Calculated properties

| compound | system | theory | remark | E_VBM − E_vac (top side) [eV] | conduction-band minimum (CBM) measured from the upper-surface vacuum level [eV] |
|---|---|---|---|---|---|
| a parallel bilayer of WSe2 in AbA BcB stacking | under a vertical pressure of 1 GPa, sites lettered from the bottom, anions in capitals | rev-vdW-DF2 | not checked against measurements | -5.187 | -3.918 |